Simulation summary

LaSi2 in I4/mmm; r2SCAN; E_form -0.28 eV/atom [lab value: LaSi2 (I41/amd): formation enthalpy -44.4 kcal/mol (298 K)]
SnSi2 in Imm2; SevenNet-l3i5 (machine-learned potential); E_form 0.16 eV/atom
TaSiC2 in P3m1; PBEsol; E_form 0.06 eV/atom
Sn2AuPd in P-3m1; PBEsol; E_form -0.32 eV/atom
PbBeS2 in P-6m2; PET-OMat-S (machine-learned potential) (remark: doubtful: it includes the strain energy of another functional's geometry); E_form -0.50 eV/atom
Al3Ga3N4P2 in Cm; vdW-DF-C09; E_form -0.81 eV/atom
Ga4Rh6YLa in P6/mmm; r2SCAN (remark: doubtful: it includes the strain energy of another functional's geometry); E_form -0.85 eV/atom
Mn2GaAlPb2 in P4mm; LDA (remark: doubtful: it includes the strain energy of another functional's geometry); E_form 0.20 eV/atom
ScHfCo2 in P4/mmm, P4/mmm order with 67% unlike pairs; PET-OMat-S (machine-learned potential); E_form -0.40 eV/atom
AlScO3 in P4/mbm; PBE; E_form -3.01 eV/atom
Hf3Si3N8 in P-6; PBE (remark: doubtful: it includes the strain energy of another functional's geometry); E_form -1.23 eV/atom
Zr2SbAs3S12 in Pm; PBE; E_form -0.44 eV/atom
Ti4S2Se3Te3 in P3m1; LDA; E_form -0.97 eV/atom
rock-salt HfN in Fm-3m; BLYP; E_form -1.65 eV/atom [lab value: formation enthalpy -88.24 kcal/mol, or -1.913 eV/atom (cubic)]
Ti2TaZrSi4 in Pmm2; PET-MAD-S 1.6 (machine-learned potential); E_form -0.45 eV/atom
SnAuLa in P63mc; PBE; E_form -0.88 eV/atom